We ran HSE12s on a (001)-oriented slab of SrCuSn2 (approximately 9 Å thick, with Pb on the outermost Sn sites) and found that its WF is 3.94 eV.
We ran HSEsol on the cubic Sb5Se8 (001) surface (F-43m) (thickness t = 17.5 Å) (remark: doubtful: the cells may differ in a second way, such as a distortion that only some of them made, so their differences needn't come from the stated change) and found that its WF is 4.71 eV.
When a (110)-oriented slab of TaCuZn2 (approximately 8 Å thick, with Ni on the outermost Cu sites) is calculated with PBEsol, the WF is 4.44 eV.
We ran PBEsol on the orthorhombic Sr3Ga4 (010) surface (Immm) (thickness t = 9.4 Å) and found that its WF is 2.88 eV.
We ran BEEF-vdW on the hexagonal La3IrNi2Sn3 (10-10) surface (P-62m) (thickness t = 19.2 Å) and found that its WF is 2.94 eV.
We ran PBEsol on the orthorhombic Mg8Ag2In (010) surface (Imm2) (thickness t = 14.2 Å) and found that its WF is 3.65 eV.
When the tetragonal Sr4SnP (101) surface (P4/mmm) (thickness t = 17.4 Å) is calculated with HSE12, the WF is 1.96 eV.
When the tetragonal Nb2Co2In (100) surface (P4/mbm) (thickness t = 7.0 Å) is calculated with r2SCAN+rVV10, the WF is 4.14 eV.
We ran r2SCAN on the cubic WRh3 (111) surface (Pm-3m) (thickness t = 11.0 Å) and found that its WF is 5.19 eV.
When the (110) surface of Fe3Co2Ni3 (P4mm) (5.2 Å film) is calculated with PBEsol, the WF is 4.82 eV.
When the hexagonal MoNi2 (10-10) surface (P6/mmm) (thickness t = 10.5 Å) is calculated with PBEsol, the WF is 4.94 eV.
We ran r2SCAN on a (001)-oriented slab of TiTa2Ge6 (film thickness ca. 14 Å, {0001} surface in the underlying hexagonal setting, Nb substitution at the outermost Ta positions) and found that its WF is 4.17 eV.